Simulation summary

[DFT-PBEsol] Ba2SSeTe2 [P1] (remark: doubtful: the k-mesh, or the interpolation on it, may be too coarse): Ba2Se3S–Ba2Te3S mixing energy (P1 endmembers as reference) = 9.454 meV/atom
[DFT-HSE06] Ba2SSe2Te [P1] (remark: doubtful: it includes the strain energy of another functional's geometry): Ba2Se3S–Ba2Te3S mixing energy (P1 endmembers as reference) = -0.003 meV/atom